Calculated properties

* elementary step CH3C(C)CHC(C)CH3* → CH3C(C)CH* + CH3CC* over Ru(0001) in the presence of 2.0 preadsorbed CN species per nm², 1.02 nm² cell: optB88-vdW//rev-vdW-DF2 (remark: the same calculation in rev-vdW-DF2 missed its lab check on clean surfaces' barriers) activation barrier from the adsorbed reactant 1.54 eV, reverse activation barrier from the separately adsorbed products 0.94 eV, energy of the transition state less that on the clean surface, both relative to the gas 0.00 eV
* dissociation of adsorbed CH3CHCH into adsorbed CH3CCH and H on Mo(111): rev-vdW-DF2 (remark: this method missed its lab check) activation barrier from the adsorbed reactant 0.38 eV
* dissociation of adsorbed BH2Cl into adsorbed BHCl and H on Ir(111): optB88-vdW//rev-vdW-DF2 (remark: the same calculation in rev-vdW-DF2 missed its lab check; only an estimate, as no saddle converged) activation barrier from the adsorbed reactant 0.20 eV, energy of the transition state relative to the gas-phase reactant -1.71 eV